Calculations on AgSbSe in C2/m, #12 with GGA-PBEsol yield an incompressibility of 42 GPa.